Compound	Case	Method	Remark	Al 2p3/2 binding energy (referenced to the vacuum level of the adsorbate-free surface, calibrated to one measured line) [eV]
bare α-Al2O3 (0001) substrate	surface Al atom (bonded to 3 O, and to C of the adsorbate; 0.4 Å above the adsorbate-free surface's top heavy atom) beside intact adsorbed CH2, 0.73 nm⁻² coverage	r2SCAN ΔSCF on r2SCAN+rVV10 geometries	its calibration, in a metal, may not carry over	78.36